AlMe2Cl adsorbed on α-cristobalite SiO2(101) with 2.4 OSiMe3 and 2.4 OH per nm² (coverage 0.61 per nm², intact) was studied in r2SCAN+rVV10 (remark: distant slab atoms move, so it may depend on the cell's size; one of several forms of this termination), where its shortest bond from adsorbate Al to surface O equals 1.96 Å, its largest change in Al-Cl bond length on adsorption equals 0.051 Å and its largest change in Al-C bond length on adsorption equals 0.028 Å. S in place of an interfacial Sc atom in the Al3Sc(111)/Ti(0001) coincidence cell (one solute atom per 0.87 nm², matched at 1:4 surface cells, rotated by 0°, Ti strained by -1.6% and -1.6%) was studied in RPBE (remark: the same calculation in r2SCAN missed its lab check; an idealized interface, with no sites tried inside the Ti; the conductor would break within itself first), where its Rice-Wang change in the work of separation per solute atom (negative if embrittling) (solute on the Ti fracture surface) equals -0.98 eV. Cl_i in diamond (carbon) (charge +1, no free-carrier scattering, 1e20 defects/cm³) was studied in PBEsol (partly with r2SCAN force constants) + T-matrix and Boltzmann transport (remark: the same calculation in r2SCAN missed its lab check on dopants that give free carriers; from a small supercell, whose images affect the defect strongly), where its lattice thermal conductivity at 300 K (with only the defect's force-constant change, as if it had no mass) equals 565 W/(m K). Within binary-encounter-Bethe (BEB) theory on Hartree-Fock orbitals with an ωB97M-V threshold, gaseous CuI2 (name: copper diiodide) (remark: not checked against measurements; its ionization threshold is unsure; Hartree-Fock's electronic state may differ from DFT's) is found to have an electron-impact ionization rate coefficient (Maxwellian electrons, kT = 2 eV) of 9.1e-16 m³/s, an electron-impact ionization rate coefficient (Maxwellian electrons, kT = 3 eV) of 5.5e-15 m³/s, an electron-impact ionization rate coefficient (Maxwellian electrons, kT = 5 eV) of 2.7e-14 m³/s and an electron-impact ionization rate coefficient (Maxwellian electrons, kT = 10 eV) of 1.1e-13 m³/s. Within HISS, C_i in baddeleyite-type hafnium(IV) oxide (net spin 1 μB at charge -3 and 0 μB at charge -4, in a metastable form at charge -3) (remark: one charge is never the lowest (negative U); the same atoms are lower as another defect; an unsure charge correction; the host also self-traps holes; such barriers missed their lab check, and real ones can be far lower) is found to have a Marcus capture barrier (hole capture at charge -4) of 1.92 eV. Ir/Ir(111), single adatom was studied in transition-state theory on PBEsol with r2SCAN+rVV10's prefactor (remark: the same calculation in r2SCAN+rVV10 missed its lab check on barriers), where its rate per path of hopping in the easiest direction (25 °C) equals 430000 s⁻¹, its rate per path of hopping in the easiest direction (100 °C) equals 9.8e+06 s⁻¹, its rate per path of hopping in the easiest direction (250 °C) equals 3.4e+08 s⁻¹ and its rate per path of hopping in the easiest direction (400 °C) equals 2.5e+09 s⁻¹. Within a collision-limit estimate on PBE0-D3(BJ), the gas-phase reaction IrCp(CO)(SMe2) → IrCp(SMe2) + CO (remark: not checked against measurements; a ground state's spin is unsure) is found to have a log10 of an upper bound on the high-pressure rate constant in s⁻¹ (200 °C) of -14.1, a log10 of an upper bound on the high-pressure rate constant in s⁻¹ (300 °C) of -8.3 and a log10 of an upper bound on the high-pressure rate constant in s⁻¹ (400 °C) of -4.3. Within CCSD(T)//ωB97X-D3(BJ), gaseous GeBr3I (name: tribromoiodogermane) (remark: not checked against measurements; probably a little low, as the bonds to iodine come out too short) is found to have a vertical electron affinity of 1.35 eV and an anion vertical detachment energy of 3.18 eV. Within optB88-vdW//rev-vdW-DF2, Ti(NH3)Br3 adsorbed on N/Ti-terminated TiN(100) (remark: the same calculation in rev-vdW-DF2 missed its lab check) is found to have a formation energy (against Ti(s), HBr(g), NH3(g) and H2(g)) of -7.60 eV. The reaction O-H* + HfCl4 → O-HfCl3* + HCl at a full inhibitor layer of pyridine (bound by pyridine + H* → C5H6N*; 1.4 per nm²), less one molecule per cell, on amorphous TiO2 surface with an OH density of 4.1 nm⁻² (1.46 nm² cell, gas at 10 Pa) was studied in transition-state theory on ωB97M-V//r2SCAN+rVV10 (remark: not checked against measurements; one patch of a glass that a learned potential made; with estimated vibrations), where its Arrhenius activation energy of the reaction from the adsorbed state (250 °C) equals 1.47 eV, its log10 of the rate constant of the reaction from the adsorbed state in s⁻¹ (250 °C) equals -1.0, its log10 of the reverse rate constant in s⁻¹ (250 °C) equals 10.3, its Arrhenius activation energy of desorption of the gaseous product (250 °C) equals 0.34 eV, its log10 of the rate constant of desorption of the gaseous product in s⁻¹ (250 °C) equals 12.5 and its log10 of the reaction probability per collision (250 °C) equals 0.0. (diisopropylamino)silane adsorbed on a full inhibitor layer of butanethiol (bound by BuSH → C4H9* + S* + ½ H2; 2.7 per nm²) on bare W(110) (1.48 nm² cell) was studied in r2SCAN+rVV10 (remark: not checked against measurements; the inhibitors move aside, over an unknown barrier), where its molecular adsorption energy (negative if bound) equals -1.41 eV. Within rev-vdW-DF2, the reaction CpH* → (Cp)* + H* on Al-terminated θ-CuAl2(001) (remark: not checked against measurements) is found to have a reaction energy (each species adsorbed separately) of 0.42 eV.